First-principles data

r2SCAN meta-GGA run on Fe2PVO7, (010) film, ~8 Å thick ({11-20} of the parent hexagonal lattice), outermost O replaced by S finished: maximum site-projected spin moment = 3.661 μB
r2SCAN meta-GGA run on Nb2ZrN3 (R32) finished: lattice parameter a = 5.252 Å, c-axis length = 16.70 Å